{"formula": "saddle point for N migration into the Rh(100) surface", "case": "5.2 N nm⁻² adsorbed layer with 3 atoms per cell, most weakly bound atom, between its lowest-energy site at depth 0 to 2.15 Å and that at depth 2.15 to 4.3 Å, other atoms of the layer left on the surface", "xc": "rev-vdW-DF2", "maximum displacement of a substrate atom due to all N atoms in the supercell [Å]": 0.86, "elastic energy stored in the cell's host lattice by all its nitrogen atoms [eV]": 2.72}
{"formula": "adsorbed S atom on the Cu(100) surface", "case": "S areal density 1.7 nm⁻², minimum-energy site", "xc": "rev-vdW-DF2", "maximum relaxation distance of any host atom [Å]": 0.10, "host deformation energy [eV]": 0.10}
{"formula": "Sc-terminated ScSi(010) with N at the transition state for inward diffusion", "case": "axes c < a < b, 1.7 N atoms/nm², between its most stable site on the surface and that up to 2.15 Å deep", "xc": "rev-vdW-DF2", "maximum relaxation distance of any host atom [Å]": 0.31, "host deformation energy [eV]": 0.84}
{"formula": "subsurface interstitial H under the Si/Ti-terminated C54-TiSi2(131) surface", "case": "axes a < b < c, the most weakly bound atom of an adsorbed layer of 9.5 H atoms/nm² (7 per cell), with the others left on the surface, most stable site up to 2.15 Å deep", "xc": "rev-vdW-DF2", "maximum displacement of a substrate atom due to all H atoms in the supercell [Å]": 0.65, "elastic energy stored in the cell's host lattice by all its hydrogen atoms [eV]": 0.89}